Al6 As4 Se4 Zn1 (P-421m, tetragonal), Be_{Al} defect; r²SCAN+rVV10, against HSE06's band edges; defect's deepest level, from the nearer band edge 0.10 eV; dopant acceptor level above the valence-band top 0.10 eV
C1 N2 Ti8(010) slab (C2/m, monoclinic); r2SCAN meta-GGA; surface energy 2.31 J/m²
KNaAl2Te2S2 (C2/c); HSE06 hybrid DFT; calculated band gap 3.37 eV
Bi2Ge2S7 (P1); r²SCAN+rVV10; net magnetic moment 0.00 μB per atom